| formula | functional | molybdenum-carbon distance in the activated complex (bond being broken) [angstrom] | d(C–H) at the transition state for the incipient bond [angstrom] | TS imaginary mode frequency with a frozen slab (absolute value) [cm⁻¹] | transition-state net Bader charge of the adsorbate [e] | ZPE correction to the forward barrier [eV] |
|---|---|---|---|---|---|---|
| step in which adsorbed MoO(C2H5)F3 and adsorbed H react to give adsorbed MoOF3 and adsorbed C2H6 on Mo(110) | rev-vdW-DF2 | 2.30 | 1.54 | 793 | -1.72 | 0.01 |